Computed values

When Ti3VAl2C2 [P3m1] (biaxially strained by +2% in the (0001) plane) is calculated with DFT-r2SCAN, the volume is 13.7 Å³ per atom.
We ran HSEsol on a 2D sheet of MnPS3 (remark: not the ground state) and found that its valence band maximum below the vacuum level is 6.34 eV.
We ran DFT-r2SCAN on a sheet of Ge2SSe (+1% biaxial strain in its plane) (remark: doubtful: it relaxed to a cell whose proportions differ from the given one's by over 8%) and found that its E_vac − E_CBM is 3.27 eV.
When InAl2P3 [P3m1] is calculated with DFT-PBE, the Debye characteristic temperature from elastic data is 417.5 K.